Computed values

Within PBEsol on r2SCAN geometries, one impact of a neutral 8 eV He atom on pristine W(100) (incident along the normal, on a line that passes 1.18 Å from W at the top and 1.79 Å from W at the top, slab at 0 K, at the moment of the greatest force on the projectile) (remark: not checked against measurements; one trajectory, not a mean) is found to have a PE vs. resting slab + distant projectile of 4.51 eV.